Calculated properties

When HfZrTi2Ge2Si6 [C2, no. 5] is calculated with LAK (remark: doubtful: it includes the strain energy of another functional's geometry), the enthalpy of mixing ΔH_mix from the C2 end members HfTiGeSi3 and ZrTiGeSi3 is 0.364 meV per atom.